## L10 CrPt
r2SCAN meta-GGA results
G-modulus: 130 GPa
Young's modulus: 319 GPa
transverse contraction ratio: 0.23
crystal density: 14.4 g/cc
B: 196 GPa
universal anisotropy: 0.41